Simulation summary

compound & space group & functional & bulk modulus [GPa] \\
\hline
Hf4TiSnSiGeO16 & Pmmm & MACE-MPA-0 (machine-learned potential) & 200 \\
InGaAl2Sb4 & Cm & PET-OMat-S (machine-learned potential) & 44 \\
Ti4Al3Si4Ge & C2 & PET-OMat-S (machine-learned potential) & 117 \\
TaNb3 & Fm-3m & GGA-PBEsol & 188 \\
WSiC2 & P63mc & GGA-PBE & 220 \\
ZrTi3Pd4Sn4 & P-43m & MACE-MPA-0 (machine-learned potential) & 108 \\
LuScAsP & I-4m2 & PET-MAD-S 1.6 (machine-learned potential) & 91 \\
InGaAl2Se5S & Pm & PET-OMat-S (machine-learned potential) & 23 \\
Mg2Cd2ZnHg3Te8 & Cm & PET-MAD-S 1.6 (machine-learned potential) & 39 \\
RuNi2Si6 & Immm & GGA-PBE & 154 \\
Cd3HgSTe2Se & Cm & Stillinger-Weber (force field) & 48 \\
SnSi5 & C2/m & PET-OMAD-S (machine-learned potential) & 76 \\
Rb4WSeO6 & P3 & PET-OMat-S+D3(BJ) (machine-learned potential) & 23 \\
LaSi2NbO8 & I-4m2 & GGA-PBEsol & 186 \\
Re2SbS2 & P21/m & MACE-MPA-0 (machine-learned potential) & 82 \\
In4Ga2PAs5 & Cm & SevenNet-l3i5 (machine-learned potential) & 53 \\
Al2GaB3N3P3 & P-62m & PBE+D3(BJ) & 81 \\
Na3AgTa2Sb2O12 & R3 & SevenNet-0 (machine-learned potential) & 147 \\
Sn2Si2CGe3 & Pm & PET-OMat-S (machine-learned potential) & 70 \\
Y3InO6 & Pc & MACE-MPA-0 (machine-learned potential) & 140 \\
ZnCd3Te2Se2 & Cmm2 & Stillinger-Weber (force field) & 52 \\
Sb4Se3Te2S & Cm & PET-MAD-S 1.6+D3(BJ) (machine-learned potential) & 30 \\
ZrSn3C4 & P-43m & GGA-PBEsol & 137 \\
MgPb4SnSe2S4 & Pm & PET-OMAD-S (machine-learned potential) & 53 \\